Simulation summary

Formula, Symmetry, Theory, Bulk modulus [GPa]
KLaTi₂O₆, #123, PBEsol, 191